{"formula": "an As vacancy with added 2 H near the interface of Al2O3 on cation-terminated In0.5Ga0.5As(001)", "case": "2.0 Å into the In0.5Ga0.5As from interface 1, the upper cation-terminated (001) face of In0.5Ga0.5As against Al2O3", "xc": "HSE06 hybrid DFT", "remark": "one site in one model; shallow levels aren't counted; the passivant doesn't stay bonded at the defect; includes a wider rearrangement of the stack; its depth differs with its charge", "most stable defect charge state with the Fermi energy at the valence-band maximum of In0.5Ga0.5As [e]": 3, "thermodynamically stable charge state at EF = E_CBM in In0.5Ga0.5As [e]": 1}
{"formula": "Ga vacancy (V_Ga) near the heterojunction of pseudomorphic In0.5Ga0.5As with InP(001)", "case": "depth 2.3 Å in In0.5Ga0.5As from interface 1, 4 As nearest neighbours", "xc": "TASK", "remark": "one site in one model; shallow levels aren't counted; the defect moves or rebonds away from this site", "most stable defect charge state with the Fermi energy at the valence-band maximum of In0.5Ga0.5As [e]": 1, "thermodynamically stable charge state at EF = E_CBM in In0.5Ga0.5As [e]": -3}